Calculated properties

Compound  Case  Theory  Remark  ⁶⁷Zn NQCC (C_Q) [MHz]  EFG tensor asymmetry
InGaZnO4 (amorphous, low density, 5.24 g/cm³)  Zn atom (bonded to 4 O at 1.91 to 2.03 Å), defect-free, melt-quenched sample 2  r2SCAN  such values missed their lab check; a learned potential made the glass  19.9  0.09